RPBE run on BPd5 (P2_1/c, No. 14), (001) surface finished: surface formation energy = 1.23 J m-2
r2SCAN meta-GGA run on Ba7O32VW8 (P1, No. 1) finished: density = 6.34 g/cm³, formation energy with respect to competing phases = 45 meV per atom, cohesive energy Ec = 6.39 eV atom⁻¹
r2SCAN meta-GGA run on InAl4Sb5 (Imm2) finished: calculated minimum direct band gap = 1.42 eV
r2SCAN with the RPA's correction run on L12 TiPt3 (Pm-3m), neutral Pt vacancy finished: platinum vacancy energy E_vac with the random-phase approximation (RPA) correction = 2.20 eV
r2SCAN+rVV10 run on GeMg8Te12Zn3 (P1, No. 1) finished: magnetic moment per atom = 0.00 μB per atom
r2SCAN meta-GGA run on A15 GaMo3 finished: calculated bandgap = 0.00 eV; vs measured: band gap 0 eV (A15, a metal, no gap)
r2SCAN meta-GGA run on Co2NZr6 (P2_1/c, No. 14), (011) surface, without spin polarization finished: workfunction = 3.89 eV
r2SCAN meta-GGA run on CdCu2Se3SnTe (Cm, No. 8) finished: density = 5.79 g/cm³, formation energy with respect to competing phases = 19 meV per atom, cohesive energy Ec = 3.14 eV atom⁻¹